V₂MgAg₂BaO₈ (space group P-3, No. 147)
functional: r²SCAN shifted to the HSE06 gap
photon energy hν at the 1 per micron onset of direct absorption: 4.54 eV
computed absorption edge offset above E_g: 0.12 eV
photon energy hν at the 10 per micron onset of direct absorption: 4.61 eV
α_dir(589 nm): 0.00 per μm
ideal solar cell efficiency for a 0.5 μm thick absorber with direct absorption only: 0.0 %

CaZn₂GaGe (calcium zinc gallium germanide) (space group Imm2, No. 44)
functional: r2SCAN
C_abs/V of a small sphere in water (400–700 nm): 9.2 μm²/μm³
C_abs/V of a small sphere in water (700–1350 nm): 6.6 μm²/μm³